Formula & System & Theory & Remark & Isotropic hyperfine coupling a$_{iso}$ of gallium-69 [MHz] & Smallest-magnitude principal value of the ⁶⁹Ga hyperfine tensor [MHz] & Intermediate-magnitude ⁶⁹Ga A-tensor principal component [MHz] & ⁶⁹Ga hyperfine tensor eigenvalue of greatest magnitude [MHz] \\
\hline
amorphous Ga-Zn oxide (Ga:Zn = 5:1) & Ga atom (neighbours O at 1.82, 1.84, 1.85 and 1.88 Å; nearest metal Zn at 2.91 Å; 4.97 Å from the defect) at an O vacancy holding two H (charge +1; as one H on metal and a hydroxyl; the missing O was bonded to 3 Ga; nearest metals Ga at 1.8 Å, Ga at 1.9 Å, Ga at 2.3 Å, Zn at 2.8 Å and Ga at 3.0 Å) & HSE06 on r2SCAN geometries & not checked against measurements; a learned potential made the glass; this method's Ga and In couplings were 30 to 70% too small in two measured radicals; the isotropic part lacks core polarization; this form is never the stable one in HSE06 & 88.0 & 86.0 & 86.0 & 94.0 \\
amorphous In-Ga-O with In:Ga = 1:1 & Ga atom (neighbours O at 1.84, 1.86, 1.88 and 1.91 Å; nearest metal Ga at 3.17 Å; 4.32 Å from the defect) at an O vacancy (charge +1; the missing O was bonded to 2 In and 1 Ga; nearest metals In at 1.9 Å, In at 2.0 Å, Ga at 2.3 Å, Ga at 3.6 Å and Ga at 3.6 Å) & LAK on r2SCAN geometries & not checked against measurements; a learned potential made the glass; the isotropic part lacks core polarization; this form is never the stable one in HSE06 & 101 & 97.0 & 97.0 & 109 \\
amorphous multicomponent oxide with In, Ga and Zn cations in a mole ratio of 1:3:2 & Ga atom (neighbours O at 1.79, 1.82 and 1.86 Å; nearest metal Ga at 2.72 Å; 1.69 Å from the defect) at an O vacancy holding one H (charge 0; as H on metal; the missing O was bonded to 3 Ga; nearest metals Ga at 1.7 Å, Ga at 2.0 Å, Ga at 2.1 Å, Ga at 3.4 Å and Ga at 3.6 Å) & LAK on r2SCAN geometries & not checked against measurements; a learned potential made the glass; the isotropic part lacks core polarization; this form is never the stable one in HSE06 & 768 & 714 & 717 & 872 \\
amorphous multicomponent oxide with In, Ga and Zn cations in a mole ratio of 4:2:3 & Ga atom (neighbours O at 1.81, 1.87 and 1.91 Å; nearest metal Zn at 2.95 Å; 1.91 Å from the defect) with the most spin in its sphere at an O vacancy (charge +1; the missing O was bonded to 1 In, 1 Ga and 1 Zn; nearest metals Ga at 1.9 Å, Zn at 2.4 Å, In at 2.5 Å, Zn at 2.9 Å and In at 3.5 Å) & HSE06 on r2SCAN geometries & not checked against measurements; a learned potential made the glass; it may ionize in a larger cell; this method's Ga and In couplings were 30 to 70% too small in two measured radicals; the isotropic part lacks core polarization; this form is never the stable one in HSE06 & 2586 & 2513 & 2516 & 2728 \\
Ga$_2$O$_3$ in the amorphous phase & Ga atom (neighbours O at 1.86, 1.88, 1.91, 1.99 and 2.06 Å; nearest metal Ga at 2.95 Å; 4.65 Å from the defect) at an O vacancy (charge +1; the missing O was bonded to 3 Ga; nearest metals Ga at 1.7 Å, Ga at 2.0 Å, Ga at 2.3 Å, Ga at 3.3 Å and Ga at 3.3 Å) & LAK on r2SCAN geometries & not checked against measurements; a learned potential made the glass; the isotropic part lacks core polarization; this form is never the stable one in HSE06 & 60.2 & 57.6 & 57.8 & 65.1 \\
amorphous multicomponent oxide with In, Ga and Zn cations in a mole ratio of 1:3:6 & Ga atom (neighbours O at 1.88, 1.90 and 1.90 Å; H at 2.13 Å; nearest metal Zn at 2.72 Å; 1.7 Å from the defect) with the most spin in its sphere at an O vacancy holding one H (charge 0; as H on metal; the missing O was bonded to 1 Ga and 2 Zn; nearest metals Ga at 1.7 Å, Zn at 1.8 Å, Zn at 2.2 Å, Zn at 2.6 Å and Ga at 3.2 Å) & LAK on r2SCAN geometries & not checked against measurements; a learned potential made the glass; the isotropic part lacks core polarization; this form is never the stable one in HSE06 & 2396 & 2325 & 2327 & 2535 \\
InGaZnO$_4$ in the amorphous phase & Ga atom (neighbours O at 1.83, 1.83, 1.86 and 1.89 Å; nearest metal Zn at 2.92 Å; 4.07 Å from the defect) at interstitial H (charge 0; as H on metal; nearest metals Zn at 1.8 Å, Zn at 2.7 Å, Ga at 3.0 Å, Ga at 3.3 Å and Ga at 3.3 Å) & LAK on r2SCAN geometries & a learned potential made the glass; the isotropic part lacks core polarization; this form is never the stable one in HSE06 & 2.0 & -1.4 & -2.4 & 9.7 \\
amorphous In-Ga-O with In:Ga = 1:5 & Ga atom (neighbours O at 1.86, 1.89 and 1.94 Å; nearest metal In at 2.99 Å; 2.01 Å from the defect) with the most spin in its sphere at an O vacancy holding one H (charge 0; as H on metal; the missing O was bonded to 1 In and 2 Ga; nearest metals Ga at 1.8 Å, Ga at 2.0 Å, In at 2.1 Å, Ga at 3.6 Å and Ga at 3.6 Å) & LAK on r2SCAN geometries & not checked against measurements; a learned potential made the glass; it may ionize in a larger cell; the isotropic part lacks core polarization; this form is never the stable one in HSE06 & 4098 & 4019 & 4022 & 4252 \\
amorphous Ga-Zn-O with Ga:Zn = 1:1 & Ga atom (neighbours O at 1.81, 1.81, 1.84 and 1.92 Å; nearest metal Zn at 2.90 Å; 3.27 Å from the defect) at an O vacancy (charge +1; the missing O was bonded to 1 Ga and 2 Zn; nearest metals Ga at 1.6 Å, Zn at 1.6 Å, Zn at 2.5 Å, Ga at 3.3 Å and Ga at 3.3 Å) & HSE06 on r2SCAN geometries & not checked against measurements; a learned potential made the glass; this method's Ga and In couplings were 30 to 70% too small in two measured radicals; the isotropic part lacks core polarization; this form is never the stable one in HSE06 & 29.1 & 26.2 & 26.9 & 34.3 \\
amorphous multicomponent oxide with In, Ga and Zn cations in a mole ratio of 2:3:1 & Ga atom (neighbours O at 1.81, 1.82 and 1.83 Å; nearest metal Ga at 2.75 Å; 1.76 Å from the defect) at an O vacancy (charge +1; the missing O was bonded to 2 Ga and 1 Zn; nearest metals Ga at 1.8 Å, Ga at 1.8 Å, Zn at 2.7 Å, Ga at 3.5 Å and Zn at 3.5 Å) & r2SCAN & not checked against measurements; a learned potential made the glass; this method's Ga and In couplings were 30 to 70% too small in two measured radicals; the isotropic part lacks core polarization; this form is never the stable one in HSE06 & 600 & 546 & 551 & 704 \\
amorphous Ga-Zn-O with Ga:Zn = 2:1 & Ga atom (neighbours O at 1.82, 1.84, 1.84 and 1.86 Å; nearest metal Zn at 3.19 Å; 4.67 Å from the defect) at an O vacancy (charge +1; the missing O was bonded to 2 Ga and 1 Zn; nearest metals Ga at 1.9 Å, Zn at 2.0 Å, Ga at 2.2 Å, Ga at 3.2 Å and Ga at 3.5 Å) & HSE06 on r2SCAN geometries & not checked against measurements; a learned potential made the glass; this method's Ga and In couplings were 30 to 70% too small in two measured radicals; the isotropic part lacks core polarization; this form is never the stable one in HSE06 & 35.6 & 33.3 & 33.9 & 39.4 \\
amorphous multicomponent oxide with In, Ga and Zn cations in a mole ratio of 1:2:1 & Ga atom (neighbours O at 1.82, 1.87, 1.90 and 1.93 Å; nearest metal Zn at 3.20 Å; 2.46 Å from the defect) at interstitial H (charge 0; as H on metal; nearest metals Zn at 1.8 Å, Ga at 2.5 Å, Ga at 2.9 Å, Ga at 3.0 Å and Ga at 3.1 Å) & r2SCAN & a learned potential made the glass; this method's Ga and In couplings were 30 to 70% too small in two measured radicals; the isotropic part lacks core polarization; this form is never the stable one in HSE06 & -48.8 & -48.2 & -48.9 & -49.2 \\
amorphous Ga-Zn-O with Ga:Zn = 1:5 & Ga atom (neighbours O at 1.85, 1.86 and 1.88 Å; nearest metal Zn at 2.89 Å; 1.75 Å from the defect) with the most spin in its sphere at an O vacancy holding one H (charge 0; as H on metal; the missing O was bonded to 1 Ga and 3 Zn; nearest metals Ga at 1.7 Å, Zn at 2.1 Å, Zn at 2.1 Å, Zn at 2.5 Å and Ga at 3.2 Å) & HSE06 on r2SCAN geometries & not checked against measurements; a learned potential made the glass; this method's Ga and In couplings were 30 to 70% too small in two measured radicals; the isotropic part lacks core polarization; this form is never the stable one in HSE06 & 2228 & 2150 & 2153 & 2382 \\
amorphous In-Ga-Zn oxide (In:Ga:Zn = 1:4:1) & Ga atom (neighbours O at 1.81, 1.88, 1.90 and 1.95 Å; nearest metal Ga at 2.75 Å; 2.08 Å from the defect) at an O vacancy (charge +1; the missing O was bonded to 3 Ga; nearest metals Ga at 1.7 Å, Ga at 2.0 Å, Ga at 2.1 Å, Ga at 2.8 Å and Ga at 3.4 Å) & HSE06 on r2SCAN geometries & not checked against measurements; a learned potential made the glass; this method's Ga and In couplings were 30 to 70% too small in two measured radicals; the isotropic part lacks core polarization; this form is never the stable one in HSE06 & 75.3 & 67.6 & 69.6 & 88.8 \\